Q: What does r2SCAN+rVV10 give for monoclinic C₃H₆Cl₄CuN₂O [P2₁/c, no. 14]?
A: The density-of-states mass of conduction electrons is 21 m_0, the effective density of states for electrons at room temperature is 2.4e+21 cm⁻³, the separation between the lowest conduction band and the next one of the same spin is 0.00 eV, the hole mass is 3.3 m_0, the m_dh* is 5.9 m_0 and the N_v at room temperature is 3.6e+20 cm⁻³.